Calculated properties

## Rb2VNbO6 (space group No. 225)
HSE results
calculated band gap: 1.63 eV

## InB2N3 (space group P63/mmc)
rev-vdW-DF2 results
calculated band gap: 0.00 eV

## LaLuTi2O6 (space group No. 121), at the lattice parameters of LaLuAl2O6
r²SCAN results
calculated band gap: 0.00 eV

## strontium lanthanum gallate (space group No. 107), uniaxial [110] strain of +2%, laterally clamped
DFT-LDA results
calculated band gap: 3.27 eV

## hafnium silicate (space group No. 216), under uniaxial strain of -1.2% in the [111] direction
r²SCAN+SOC results
calculated band gap: 5.34 eV
measured: unstrained HfSiO4 (amorphous): band gap = 6.0 eV

## LaScSi2O7 (space group No. 5)
PBE0 results
calculated band gap: 7.27 eV

## ordered Hf0.25Zr0.25Ti0.5O2 (space group No. 35)
DFT-LDA results
calculated band gap: 2.18 eV

## ordered YSc1.5In0.5N3 (space group No. 8)
rev-vdW-DF2 results
calculated band gap: 0.63 eV

## BaPbZr2O6 (space group No. 107)
rev-vdW-DF2+U results
calculated band gap: 3.39 eV

## In2GaAs2Sb (space group P3m1), +5.4% shear strain between [1-100] and [0001]
r²SCAN results
calculated band gap: 0.00 eV

## Co2PdNi3 (space group No. 156), (0001) plane strained biaxially by -4.5%
DFT-LDA results
calculated band gap: 0.00 eV

## ordered Co2Hf0.5Zr0.5Si2 (space group No. 65), under uniaxial strain of +1.5% in the [010] direction
GGA-PBE results
calculated band gap: 0.00 eV

## AlBN2 (space group P-6m2)
DFT-LDA results
calculated band gap: 2.32 eV

## Sc2InAl2N5 (space group R3m)
DFT-LDA results
calculated band gap: 0.77 eV

## LiGaAsCl (space group I212121), at 1.5 GPa
HSE06@PBE results
remark: doubtful: the step to a band edge, which was taken from another method's bands, may not hold here
calculated band gap: 1.82 eV

## La2NiSiSe6 (space group No. 123), at the lattice parameters of La2NiSiS6
r²SCAN results
calculated band gap: 0.00 eV